Computed values

Formula; Space group; Functional; Remark; ΔH_mix relative to SiO2 (P41212) and GeO2 (P41212) [meV/atom]
SiGeO4; C2221, no. 20; PBE0; doubtful: it includes the strain energy of another functional's geometry; 14.99
SiGe3O8; C2, no. 5; PBEsol; doubtful: it includes the strain energy of another functional's geometry; 6.906
Si3GeO8; C2, no. 5; HSE06; doubtful: it includes the strain energy of another functional's geometry; 4.820